Simulation summary

OFR2 predicts that Zr6IrBiSb (P-6) has a theoretical E_g of 0.0 eV.